DFT results

PBEsol on HSE06 geometries run on wurtzite gallium nitride in No. 186, Sc_{Ga}-v_{N}, charge +2, spin 1/2, about Cs symmetry, nucleus: Ga with 4 N at 1.93 to 2.04 Å, 5.13 Å from the atom with the most spin (remark: rough, as it's sensitive to the k-mesh; the isotropic part lacks core polarization) finished: isotropic ⁶⁹Ga hyperfine coupling a = 25.4 MHz, axial ⁶⁹Ga hyperfine coupling b (A∥ = a + 2b) = 1.61 MHz
DFT-HSE06 run on beta-gallium(III) oxide in No. 12, Re_{Ga}, charge +3, spin 1/2, on the Ga site with 6 O at a mean 2.00 Å, about Cs symmetry, nucleus: Ga with 6 O at 1.89 to 2.16 Å, 3.17 Å from the atom with the most spin, mean of 2 alike (remark: the isotropic part lacks core polarization) finished: isotropic ⁶⁹Ga hyperfine coupling a = 104 MHz, axial ⁶⁹Ga hyperfine coupling b (A∥ = a + 2b) = 4.30 MHz